First-principles data

We ran HSE06 on r2SCAN geometries on an In atom (bonded to 6 O; to 5 O without the defect; 2.51 Å from the defect) at interstitial H (charge +1; as a hydroxyl; nearest metals Ga at 2.4 Å, Zn at 2.5 Å, In at 2.5 Å, Zn at 2.7 Å and In at 2.7 Å) in amorphous In-Ga-Zn oxide (In:Ga:Zn = 4:2:3) (remark: such values missed their lab check, which had only other elements; a learned potential made the glass) and found that its quadrupole coupling C_Q of ¹¹⁵In is -299 MHz.
When gaseous BMe2(iPr) (name: isopropyldimethylborane) is calculated with binary-encounter-Bethe (BEB) theory on Hartree-Fock orbitals with an ωB97M-V threshold (remark: not checked against measurements), the total electron-impact ionization cross section at 70 eV is 15.9 Å², the total electron-impact ionization cross section at 100 eV is 15.5 Å², the total electron-impact ionization cross section at 200 eV is 12.2 Å², the total electron-impact ionization cross section at 500 eV is 7.09 Å² and the total electron-impact ionization cross section at 1000 eV is 4.28 Å².
When a Zn atom (neighbours O at 2.01, 2.02, 2.36 and 2.50 Å; H at 1.53 Å; nearest metal Ga at 2.80 Å; 1.53 Å from the defect) at an O vacancy holding two H (charge 0; as two H on metals; the missing O was bonded to 2 In and 1 Ga; nearest metals Ga at 1.9 Å, In at 2.0 Å, In at 2.5 Å, Zn at 3.1 Å and Ga at 3.4 Å) in amorphous InGaZnO4 (cooled at 3 K/ps) is calculated with r²SCAN (remark: such values missed their lab check; a learned potential made the glass), the quadrupole coupling C_Q of ⁶⁷Zn is -40.4 MHz and the field-gradient asymmetry η is 0.50.
When the band of the umbrella of CH3 bonded to Si (one mode per cell) at the reacting site after the step SiH3CH3(g) → SiH2CH3* + H* (at the two atoms of one dimer (bare Si and bare Si)) on clean 2×1-reconstructed Si(001) surface (2.4 nm² cell) is calculated with r2SCAN+rVV10 (remark: the product may have lower forms), the harmonic wavenumber is 1265 cm-1 and the harmonic wavenumber with D in place of H is 992 cm-1.